According to r2SCAN-L, a neutral Pt vacancy (site 3 of 4) in tetragonal Ta2Pt9Ag in P4/mmm, No. 123 (24 atoms per supercell) has a near-Fermi-level density of states (DOS, window half-width ≈ 0.4 eV) of 0.448 states/eV per atom.

According to OFR2, a neutral Mo-on-Hf antisite (8-fold site) in trigonal Hf5Mo5Ge6 in P321, No. 150 (32-atom cell, μ_i = μ_i(pure element)) (remark: doubtful: it includes the strain energy of another functional's geometry) has a defect formation enthalpy ΔH_f of 1.11 eV.